Ir(111) (clean surface), N atom (bonded to 2 H and N, and to Ir of the surface; one of 2 alike) of intact adsorbed N2H4, coverage 0.98 per nm²; PBEsol ΔSCF on r2SCAN+rVV10 geometries (remark: not checked against measurements); N 1s core-level shift relative to N bonded to 2 H and one N in gas-phase N2H4 after adding the work function of the adsorbate-free surface 0.91 eV